DFT results

When a sheet of WMo3Se4Te4 (space group Cm) (1 layer) is calculated with rVV10 (remark: doubtful), the ionization energy is 5.6 eV.

When the (001) face of baryte (BaSO4) (3.6 Å thick film) is calculated with DFT (r2SCAN), the ionization energy is 6.7 eV.

We ran hybrid DFT (HSE06) on Ga substituting for Co in CoPdGe4 (space group R-3m) (1 in 4) and found that its substitution energy E_sub is 1.2 eV.

When GaIn3Sc2N6 (space group P3m1, no. 156) is calculated with DFT (r2SCAN), the unit-cell edge length a is 3.227 Å and the lattice parameter c is 15.61 Å.

When CaSrSi (space group F-43m, no. 216) is calculated with PBEsol+D3(BJ), the me* is 0.47 m_e.

We ran MS-B86bl on In8Sn (space group I4/mmm) (remark: doubtful: it includes the strain energy of another functional's geometry) and found that its heat of formation is 0.0 eV per atom.

When ZrHf3S4Se4 (space group P2/m, no. 10) is calculated with HSE06+D3(BJ), the calculated largest Eg near the Fermi energy is 1.190 eV and the calculated E_LUMO − E_HOMO is 1.190 eV.

We ran DFT-PBEsol on a (110) film of In2Cs2As2S (around 12 Å in thickness, indices relative to the ordered structure's axes, outermost Cs exchanged for Tl) and found that its ionization energy is 4.8 eV.

As measured, UIrSn (P-62m) has a = 7.375, c = 4.01 Å (Fe2P type, X-ray diffraction). When UIrSn (space group P-62m) is calculated with DFT-PBEsol, the unit-cell edge length a is 7.259 Å and the lattice parameter c is 4.025 Å.

When La3N2S (space group P-3m1, no. 164) is calculated with hybrid DFT (HSE06), the calculated energy gap is 0.0 eV.

We ran hybrid DFT (HSE06) on Fe2Na2OSe2 (100) (space group I4/mmm, no. 139) (4.0 Å thick film) (remark: doubtful) and found that its calculated energy gap is 1.7 eV.

When a Cd dopant on a Zn site (site 2 of 3) in SnZn4Au3Ba2 (space group C222, no. 21) (1/12 substitution) is calculated with rev-vdW-DF2, the near-Fermi-level density of states (DOS, window half-width ≈ 0.4 eV) is 0.506 states/eV per atom.